Calculated properties

CsRbCa2Sb2 (P4mm) | r2SCAN meta-GGA (remark: doubtful) | hole eff. mass (directional harmonic avg.) 2.800 mₑ
MgY2SiO6 (I4/m) | r2SCAN meta-GGA | lowest optical phonon frequency at Γ (imaginary shown as negative) -169.1 cm⁻¹ | mean electronic dielectric constant ε∞ 4.006 | mean long-wavelength refractive index 2.002 | Δn (ne − no) 0.098
ordered CsCuClI0.5Br0.5 (Amm2) | r2SCAN+D4 | static dielectric constant 6.3
BaCu2In (R-3m) | PET-OMat-S (machine-learned potential) | polycrystalline shear modulus in the Voigt-Reuss-Hill approximation 15.05 GPa | modulus of elasticity (Hill average) 40.55 GPa | C11 82.96 GPa | C12 49.10 GPa | C13 20.50 GPa | C33 64.54 GPa
LaAuZn2Ge (Imm2) | r2SCAN meta-GGA | atomic volume 19.9 Å³/atom
AuGa5Te8 (P-42m) | GGA-PBEsol | polycrystalline shear modulus in the Voigt-Reuss-Hill approximation 18.15 GPa | modulus of elasticity (Hill average) 46.41 GPa | C11 52.90 GPa | C12 31.17 GPa | C13 24.71 GPa
MgY2ScAs (P4/mmm) | BLYP | N(E) within ~0.2 eV of EF 1.270 states/eV per atom
Rb4OBrI (I4mm) | GGA-PBEsol | electron effective mass 0.35 mₑ
InSbV2O8 (P2) | GGA-PBEsol | formation energy per atom -1.93 eV per atom
ordered PbCaI0.5Br3.5 (Cm) | mTASK | calculated Eg (direct) 4.992 eV
A15 Cr3Pt (Pm-3n) | GGA-PBEsol | νH 0.363 | vL (polycrystal) 5.796 km/s | speed of sound (shear waves, polycrystal) 2.687 km/s | Debye temperature derived from elastic moduli 390.6 K
InCl2Br (C2/m) | HSE06+D3 | average nearest-neighbor distance around In (CN = 6) 2.582 angstrom
Ti3Zn2Cd (Cmmm), keeping the Ti3Zn2Ga lattice | r2SCAN meta-GGA (remark: without LO-TO splitting) | top zone-centre optical mode 287 cm⁻¹
ZnAl2Te4 (P-42m) | r2SCAN meta-GGA (remark: without LO-TO splitting) | top zone-centre optical mode 354 cm⁻¹
HfPt5Al4 (P4/mmm) | HSE06 hybrid DFT | formation energy per atom -1.12 eV per atom
YZn3Ni2 (Cmmm) | HSE06 hybrid DFT | atomic volume 15.5 Å³/atom
LaHfNbO6 (P-31c), +1% biaxial strain in the (0001) plane, other dimensions held | r2SCAN+D3(BJ)-ATM (remark: without LO-TO splitting) | top zone-centre optical mode 709 cm⁻¹
Si4CGe3 (P-4m2) | r2SCAN meta-GGA | N(E) within ~0.2 eV of EF 0.030 states/eV per atom
NbGaCl6 (R-3) | r2SCAN meta-GGA | atomic volume 27.5 Å³/atom
TaNb2AsSb2 (Imm2) | r2SCAN meta-GGA | atomic volume 20.1 Å³/atom
HfSnPt2Se8 (P2/m), +1.2% uniaxial strain along [100] | TASK | calculated Eg (direct) 1.190 eV
Ca4LaB3O10 (Cm) | r2SCAN meta-GGA | calculated band gap 4.95 eV
HfPdGe (F-43m) | AM05 | bulk modulus B 151 GPa
AuZnIn (F-43m) | DFT-LDA (remark: without LO-TO splitting) | top zone-centre optical mode 154 cm⁻¹
Be2Zn3CdSe2Te4 (C2), -1% uniaxial strain along [100] | GGA-PBEsol (remark: without LO-TO splitting) | top zone-centre optical mode 469 cm⁻¹
ordered K0.75Na0.25CN (Pm) | MGGAC | electron effective mass 1.74 mₑ
CaNiIn2 (Cmcm) | PBEsol+DMFT | long-time d-shell moment in the paramagnet (maximum over sites) 0.040 μB | largest instantaneous d-shell moment m_inst 0.930 μB | quasiparticle mass enhancement factor m*/mb 1.105
YNi2GeAs (I4mm) | GGA-PBEsol | formation energy per atom -0.82 eV per atom
NiAgTe (F-43m) | DFT-LDA | formation energy per atom -0.05 eV per atom
NaInZrSe3 (P21/m) | GGA-PBEsol | bulk modulus B 33 GPa
Li2Ga (Cmcm), +1% uniaxial strain parallel to [010] | GGA-PBEsol | N(E) within ~0.2 eV of EF 0.239 states/eV per atom | total energy per atom referenced to zero strain 0.256 meV per atom | σ (uniaxial, tension positive) 0.423 GPa
NaLiZnPbSe4 (Pc) | DD-r2SCANH | calculated Eg (direct) 1.903 eV